Computed values

wet HF etch of the Si-O bond in SiH(CH3)2-OSiH3, a cluster representing a silylated oxide or low-k film, 3 further explicit waters, etchant at 1 mol/L, associative path | DLPNO-CCSD(T)/CBS//B3LYP-D4 plus ωB97M-V/SMD solvation (remark: this method missed its lab check; the change with temperature is unreliable) | common logarithm of the transition-state theory (TST) rate per bond per second in 1 molar etchant at 80 °C -3.3
H3PO4-facilitated water attack on cluster-modeled SiO2 (SiF3-OSi(OSiH3)3) with Si-O bond rupture in an aqueous medium, 3 further explicit waters, etchant at 1 mol/L, associative path | ωB97M-V/C-PCM//B3LYP-D4 (remark: this method missed its lab check; the change with temperature is unreliable) | common logarithm of the transition-state theory (TST) rate per bond per second in 1 molar etchant at 80 °C 5.2 | common logarithm of the transition-state theory (TST) rate per bond per second in 1 molar etchant at 160 °C 4.6
wet-chemical Ge-H bond oxidation by aqueous H2SO5 in a GeH(SiH3)2-H cluster representing SiGe, 3 further explicit waters, etchant at 1 mol/L, its parts already together, one-step oxidation | PBE0-D3(BJ)/SMD//B3LYP-D4 (remark: this method missed its lab check; the change with temperature is unreliable; B3LYP-D4 and ωB97M-V disagree, so the saddle may be misplaced; ωB97M-V's barriers for Ge and SiGe are far above those from measured etch rates) | log10 of the pseudo-first-order Eyring rate constant per bond in s⁻¹ at 80 °C and 1 mol/L preassociated etchant -3.3 | log10 of the pseudo-first-order Eyring rate constant per bond in s⁻¹ at 130 °C and 1 mol/L preassociated etchant -2.4
aqueous-phase silicon–nitrogen bond hydrolysis assisted by NH3 in silicon nitride modeled as the Si(OH)2F-NHSiH3 cluster, 3 further explicit waters, etchant at 1 mol/L, associative path | ωB97M-V/C-PCM//B3LYP-D4 (remark: this method missed its lab check; the change with temperature is unreliable; ωB97M-V's Si-N barriers are far below those from measured etch rates) | common logarithm of the transition-state theory (TST) rate per bond per second in 1 molar etchant at 80 °C 5.6
Ge–Si bond scission in Ge(SiH3)2(OH)-SiH3, a molecular model of SiGe, via acidic hydrolysis with H3O⁺ in water, 3 further explicit waters, etchant at 1 mol/L, direct path with no adduct | PBE0-D3(BJ)/SMD//B3LYP-D4 (remark: this method missed its lab check; the change with temperature is unreliable; probably too high, as the hydronium must stay beside the bond; ωB97M-V's barriers for Ge and SiGe are far above those from measured etch rates) | common logarithm of the transition-state theory (TST) rate per bond per second in 1 molar etchant at 80 °C -14.8 | common logarithm of the transition-state theory (TST) rate per bond per second in 1 molar etchant at 160 °C -11.5
the aqueous cleavage of the Si-O bond of Si(OH)3-OHf(OH)3 (a cluster model of a silicate of Hf) by F⁻, 3 further explicit waters, etchant at 1 mol/L, associative path | PBE0-D3(BJ)/SMD//B3LYP-D4 (remark: this method missed its lab check; the change with temperature is unreliable; the metal has fewer neighbors than in many solids, so may react far more easily than its film; the metal may hold too few waters; forms with a further bridge, which can be much lower, were left out) | common logarithm of the transition-state theory (TST) rate per bond per second in 1 molar etchant at 80 °C 3.5
Ga–N bond scission in GaCl2(H2O)-NHGa(OH)2(H2O), a molecular model of GaN, via acidic hydrolysis with H3O⁺ in water, 3 further explicit waters, etchant at 1 mol/L, hydrolysis | PBE0-D3(BJ)/SMD//B3LYP-D4 (remark: this method missed its lab check; the change with temperature is unreliable; the metal has fewer neighbors than in many solids, so may react far more easily than its film; the metal may hold too few waters; ωB97M-V's barriers on metals are below measured ones; forms with a further bridge, which can be much lower, were left out) | common logarithm of the transition-state theory (TST) rate per bond per second in 1 molar etchant at 80 °C 1.0 | common logarithm of the transition-state theory (TST) rate per bond per second in 1 molar etchant at 160 °C 1.1
Hf silicate Hf-O scission by H2O2(aq) (cluster model Hf(OSiH3)2(OH)-OSiH3, no O-O scission), 3 further explicit waters, etchant at 1 mol/L, a path on which the metal first binds the new group | LC-ωPBE-D3(BJ)/SMD//B3LYP-D4 (remark: this method missed its lab check; the change with temperature is unreliable; the metal has fewer neighbors than in many solids, so may react far more easily than its film; the metal may hold too few waters; ωB97M-V's barriers on metals are below measured ones; forms with a further bridge, which can be much lower, were left out) | common logarithm of the transition-state theory (TST) rate per bond per second in 1 molar etchant at 80 °C 5.0
reaction in which HO2⁻ in water oxidizes the silicon–silicon bond of the Si model cluster Si(SiH3)F2-SiH3, 2 further explicit waters, etchant at 1 mol/L, multistep oxidation | LC-ωPBE-D3(BJ)/SMD//B3LYP-D4 (remark: this method missed its lab check; the change with temperature is unreliable) | common logarithm of the transition-state theory (TST) rate per bond per second in 1 molar etchant at 80 °C 6.8
Si–F bond cleavage in Si(OH)3-F by OH⁻ in aqueous solution, no further explicit waters, etchant at 1 mol/L, associative path | r2SCAN-D4/SMD//B3LYP-D4 (remark: this method missed its lab check; the change with temperature is unreliable; with so few waters the barrier may be far off) | common logarithm of the transition-state theory (TST) rate per bond per second in 1 molar etchant at 80 °C 4.4
acidic Si–O hydrolysis (cluster: Si(CH3)(OH)2-OSiH3, model for: low-k SiCOH, etchant: aq. H3O⁺), 4 further explicit waters, etchant at 1 mol/L, associative path | PBE0-D3(BJ)/SMD//B3LYP-D4 (remark: this method missed its lab check; the change with temperature is unreliable; probably too high, as the hydronium must stay beside the bond) | common logarithm of the transition-state theory (TST) rate per bond per second in 1 molar etchant at 80 °C -1.0 | common logarithm of the transition-state theory (TST) rate per bond per second in 1 molar etchant at 160 °C -0.3
Ge-Si oxidation reaction of Ge(OH)2F-SiH3 (a molecular model of SiGe) with aqueous peroxyacetic acid, 3 further explicit waters, etchant at 1 mol/L, multistep oxidation | PBE0-D3(BJ)/SMD//B3LYP-D4 (remark: this method missed its lab check; the change with temperature is unreliable; ωB97M-V's barriers for Ge and SiGe are far above those from measured etch rates) | common logarithm of the transition-state theory (TST) rate per bond per second in 1 molar etchant at 80 °C 2.2
the aqueous cleavage of the Si-N bond of Si(OH)3-NHSiF3 (a cluster model of silicon nitride) by OH⁻, 3 further explicit waters, etchant at 1 mol/L, associative path | LC-ωPBE-D3(BJ)/SMD//B3LYP-D4 (remark: this method missed its lab check; the change with temperature is unreliable; ωB97M-V's Si-N barriers are far below those from measured etch rates) | common logarithm of the transition-state theory (TST) rate per bond per second in 1 molar etchant at 80 °C 3.1
aqueous cleavage of the Si-P bond of SiH2(OH)-PH2 (a cluster model of phosphorus-doped silicon) by water (helped by NH3), 3 further explicit waters, etchant at 1 mol/L, associative path | r2SCAN-D4/SMD//B3LYP-D4 (remark: this method missed its lab check; the change with temperature is unreliable) | common logarithm of the transition-state theory (TST) rate per bond per second in 1 molar etchant at 80 °C 4.9
Si-Si bond scission by HF2⁻(aq) at the SiH2-SiH2 unit of cyclo-SiH2(SiH2)5 (a molecular model of a-Si), 3 further explicit waters, etchant at 1 mol/L, associative path | ωB97M-V/C-PCM//B3LYP-D4 (remark: this method missed its lab check; the change with temperature is unreliable) | common logarithm of the transition-state theory (TST) rate per bond per second in 1 molar etchant at 80 °C -4.5
the aqueous cleavage of the Si-Si bond of SiH(OH)2-SiH3 (a cluster model of silicon) by NH2O⁻, 3 further explicit waters, etchant at 1 mol/L, associative path | LC-ωPBE-D3(BJ)/SMD//B3LYP-D4 (remark: this method missed its lab check; the change with temperature is unreliable) | common logarithm of the transition-state theory (TST) rate per bond per second in 1 molar etchant at 80 °C 5.9
aqueous-phase scission of the silicon–oxygen bond in SiF3-OSi(OH)3 (a molecular model for SiO2) by the HF2⁻ ion, no further explicit waters, etchant at 1 mol/L, associative path | DLPNO-CCSD(T)/CBS//B3LYP-D4 plus ωB97M-V/SMD solvation (remark: this method missed its lab check; the change with temperature is unreliable; with so few waters the barrier may be far off) | common logarithm of the transition-state theory (TST) rate per bond per second in 1 molar etchant at 80 °C 2.9
Si–O bond cleavage in Si(OSiH3)(OH)2-OH (SiO2 cluster model) by HF2⁻ and NH4⁺ in aqueous solution, 3 further explicit waters, etchant at 1 mol/L, its parts already together, associative path | ωB97M-V/C-PCM//B3LYP-D4 (remark: this method missed its lab check; the change with temperature is unreliable) | log10 of the pseudo-first-order Eyring rate constant per bond in s⁻¹ at 80 °C and 1 mol/L preassociated etchant 4.2
Si–H bond cleavage in the silicon cluster model Si(SiH3)3-H by OH⁻ in aqueous solution, no further explicit waters, etchant at 1 mol/L, associative path | ωB97M-V/C-PCM//B3LYP-D4 (remark: this method missed its lab check; the change with temperature is unreliable; with so few waters the barrier may be far off) | common logarithm of the transition-state theory (TST) rate per bond per second in 1 molar etchant at 80 °C 6.2
aqueous-phase scission of the silicon–germanium bond in Si(GeH3)(OH)2-GeH3 (a molecular model for SiGe) by the OH⁻ ion, 2 further explicit waters, etchant at 1 mol/L, associative path | PBE0-D3(BJ)/SMD//B3LYP-D4 (remark: this method missed its lab check; the change with temperature is unreliable; ωB97M-V's barriers for Ge and SiGe are far above those from measured etch rates) | common logarithm of the transition-state theory (TST) rate per bond per second in 1 molar etchant at 80 °C 4.0
breaking of the Si-N bond by OH⁻(aq) in SiN_x modeled as the cluster SiF3-NHSi(NH2)3, 3 further explicit waters, etchant at 1 mol/L, associative path | ωB97M-V/C-PCM//B3LYP-D4 (remark: this method missed its lab check; the change with temperature is unreliable; ωB97M-V's Si-N barriers are far below those from measured etch rates) | common logarithm of the transition-state theory (TST) rate per bond per second in 1 molar etchant at 80 °C 3.6
wet H3PO4 + H3O⁺ etching of the Si–O bond in Si(OH)2–O of the cyclic strained-SiO2 model Si(OH)2O(SiH2O), aqueous, 3 further explicit waters, etchant at 1 mol/L, its parts already together, associative path | ωB97M-V/C-PCM//B3LYP-D4 (remark: this method missed its lab check; the change with temperature is unreliable) | log10 of the pseudo-first-order Eyring rate constant per bond in s⁻¹ at 80 °C and 1 mol/L preassociated etchant 6.0 | log10 of the pseudo-first-order Eyring rate constant per bond in s⁻¹ at 160 °C and 1 mol/L preassociated etchant 5.3
aqueous cleavage of the Si-H bond of SiH2(NH2)-H (a cluster model of hydrogen-rich nitride or polysilazane) by HF, 3 further explicit waters, etchant at 1 mol/L, associative path | LC-ωPBE-D3(BJ)/SMD//B3LYP-D4 (remark: this method missed its lab check; the change with temperature is unreliable; probably overstates the barrier, as another protonated group would leave first) | common logarithm of the transition-state theory (TST) rate per bond per second in 1 molar etchant at 80 °C -2.4
the aqueous cleavage of the Ge-O bond of Ge(OH)-OGeOH (a cluster model of GeO) by HF with H3O⁺, 3 further explicit waters, etchant at 1 mol/L, its parts already together, associative path | LC-ωPBE-D3(BJ)/SMD//B3LYP-D4 (remark: this method missed its lab check; the change with temperature is unreliable) | log10 of the pseudo-first-order Eyring rate constant per bond in s⁻¹ at 80 °C and 1 mol/L preassociated etchant 8.5
GeF3-NH2 + H3O⁺ acid hydrolysis reaction (aq, Ge–N cleavage, cluster model of oxidized Ge nitride surface), 3 further explicit waters, etchant at 1 mol/L, associative path | ωB97M-V/C-PCM//B3LYP-D4 (remark: this method missed its lab check; the change with temperature is unreliable) | common logarithm of the transition-state theory (TST) rate per bond per second in 1 molar etchant at 80 °C -3.7 | common logarithm of the transition-state theory (TST) rate per bond per second in 1 molar etchant at 160 °C -0.6
the aqueous cleavage of the Si-H bond of SiH2(OH)-H by HF, 3 further explicit waters, etchant at 1 mol/L, associative path | DLPNO-CCSD(T)/CBS//B3LYP-D4 plus ωB97M-V/SMD solvation (remark: this method missed its lab check; the change with temperature is unreliable) | common logarithm of the transition-state theory (TST) rate per bond per second in 1 molar etchant at 80 °C 1.2
the aqueous cleavage of the Si-Ge bond of SiH(GeH3)F-GeH3 (a cluster model of SiGe) by OH⁻, 3 further explicit waters, etchant at 1 mol/L, associative path | r2SCAN-D4/SMD//B3LYP-D4 (remark: this method missed its lab check; the change with temperature is unreliable; ωB97M-V's barriers for Ge and SiGe are far above those from measured etch rates) | common logarithm of the transition-state theory (TST) rate per bond per second in 1 molar etchant at 80 °C 7.1
reaction SiH(SiH3)F-SiH3 + OH⁻ (Si-Si cleavage, aqueous, Si cluster model), 3 further explicit waters, etchant at 1 mol/L, associative path | r2SCAN-D4/SMD//B3LYP-D4 (remark: this method missed its lab check; the change with temperature is unreliable) | common logarithm of the transition-state theory (TST) rate per bond per second in 1 molar etchant at 80 °C 7.4
the aqueous cleavage of the Si-O bond of Si(CH3)2(OH)-OSi(OH)3 (a cluster model of a low-k organosilicate) by HF with H3PO4, 3 further explicit waters, etchant at 1 mol/L, its parts already together, associative path | LC-ωPBE-D3(BJ)/SMD//B3LYP-D4 (remark: this method missed its lab check; the change with temperature is unreliable) | log10 of the pseudo-first-order Eyring rate constant per bond in s⁻¹ at 80 °C and 1 mol/L preassociated etchant -1.0 | log10 of the pseudo-first-order Eyring rate constant per bond in s⁻¹ at 160 °C and 1 mol/L preassociated etchant -0.5
aqueous cleavage of the Si-As bond of SiH2(OH)-AsH2 (a cluster model of arsenic-doped silicon) by water (helped by NH3), 3 further explicit waters, etchant at 1 mol/L, associative path | ωB97M-V/C-PCM//B3LYP-D4 (remark: this method missed its lab check; the change with temperature is unreliable) | common logarithm of the transition-state theory (TST) rate per bond per second in 1 molar etchant at 80 °C 3.3
Si-H bond of SiH2(SiH3)-H, a cluster model of Si, cleaved in water by F⁻ with NH4⁺, 3 further explicit waters, etchant at 1 mol/L, its parts already together, associative path | r2SCAN-D4/SMD//B3LYP-D4 (remark: this method missed its lab check; the change with temperature is unreliable) | log10 of the pseudo-first-order Eyring rate constant per bond in s⁻¹ at 80 °C and 1 mol/L preassociated etchant -0.1
the aqueous cleavage of the Si-Ge bond of SiH2(GeH3)-GeH3 (a cluster model of SiGe) by HF, 1 further explicit water, etchant at 1 mol/L, associative path | LC-ωPBE-D3(BJ)/SMD//B3LYP-D4 (remark: this method missed its lab check; the change with temperature is unreliable; ωB97M-V's barriers for Ge and SiGe are far above those from measured etch rates) | common logarithm of the transition-state theory (TST) rate per bond per second in 1 molar etchant at 80 °C -10.9